{"formula": "adsorbed SiBr4 on the clean (001) surface of C54-TiSi2", "case": "non-dissociative adsorption, θ = 0.64 nm⁻²", "xc": "rev-vdW-DF2", "remark": "partly dissociated, with a bond stretched by over 18%; the thin slab distorts; the surface is metastable, as it has a lower form; at best metastable, as a reacted form is lower in r2SCAN+rVV10", "shortest bond from adsorbate Br to surface Ti [Å]": 2.54}